NbV, (100) thin film, approximately 8 Å thick, with Ta on the outermost V sites by LDA (remark: doubtful) -> calculated E$_g$ 0.00 eV
LaCu$_2$Ge$_2$(100) surface (I4/mmm), 6.4 Å thick by PBE -> electron work function 3.91 eV
ZnGePAs (R3m) by SevenNet-0 (machine-learned potential) (remark: without LO-TO splitting) -> highest Γ-point phonon frequency 302 cm⁻¹
LuScSi$_2$O$_7$ (C2), $\mathrm{P_{O}}$ (site 3 of 4), site fraction 1/21 by PBEsol (remark: doubtful) -> substitution energy 7.18 eV
Ga3PAsSb (P3m1), neutral P-on-Ga antisite (next to 1 P and 3 Sb), 24-atom cell, from the pure elements by PBE -> ΔE$_f$ 1.53 eV
3R-WS2 (R3m), sheet, 3 layers by r²SCAN+D3(BJ) -> effective mass of electrons 0.30 m_0
Pt$_4$S$_2$Se$_3$Te$_3$ (P3m1), $\mathrm{Cl_{S}}$ (site 1 of 2), doped with 25% chlorine by PBE+D3(BJ) -> N(E) within ~0.4 eV of E$_F$ 0.370 states/eV per atom
WMoO$_4$(100) surface (Cmmm), 13.9 Å thick by PW91 -> calculated E$_g$ 0.00 eV
dihafnium sulfide(10-10) surface (P6$_3$/mmc), 8.7 Å thick by PBEsol -> surface energy γ 2.24 J/m2
CoZnO$_3$ (R-3) by PBE -> maximum local spin moment 0.667 μB
MnVO$_4$ (Cmmm) by rev-vdW-DF2 -> N(E) within ~0.2 eV of E$_F$ 0.504 states/eV per atom, degree of spin polarisation around E$_F$ -28.36 %, maximum local spin moment 2.567 μB
InGaMgO$_4$ (R3m), $\mathrm{Va_{Ga}}$ (q = 0), simulation box of 28 atoms by PBEsol -> average outward breathing displacement of the defect's nearest neighbours 0.144 Å, largest displacement of a host atom 0.397 Å
Au$_4$N$_3$BrCl$_2$ (C2) by PBE -> calculated E$_g$ 0.17 eV
AsVO4 (Cmcm) by PBE (remark: doubtful: the gap is so narrow that the bands may be crossed or inverted) -> calculated E$_g$ 0.03 eV
GeSi2 (P3m1) by LDA -> a-axis lattice constant 3.873 Å, c 18.96 Å
Ga4AlPAs4 (Cm), (010) surface, 7.9 Å film by PBEsol -> surface energy γ 0.74 J/m2